According to r2SCAN+D3(BJ)-ATM, a 2D slab of CaPS3 has an ionization potential of 7.1 eV.

At the BEEF-vdW level, the (110) In3Se2S2 surface [C2/m, #12] (14.8 Å film) shows an ionization potential of 5.6 eV.

At the GGA-PBEsol level, the (11-20) CsYbS2 surface [R-3m, #166] (4.0 Å film) (remark: 4f levels left out) shows an ionization potential of 5.1 eV.

At the HISS level, the (100) gadolinium sesquitelluride surface [Pnma, #62] (11.9 Å film) shows an ionization potential of 6.5 eV.

At the DFT-LDA level, the (11-20) ordered PbS0.5Te0.5 surface [R3m, #160] (8.5 Å film) shows an ionization potential of 4.9 eV.

At the r2SCAN+rVV10 level, the (110) surface of Cs2CrF6 [Fm-3m] (9.4 Å film) shows an ionization potential of 6.6 eV.

According to PBEsol+D3(BJ), a 2D slab of germanium diarsenide [Pbam, #55] (1 layer) has an ionization potential of 5.2 eV.

At the AM05 level, a 2D slab of cadmium(II) iodide shows an ionization potential of 6.2 eV.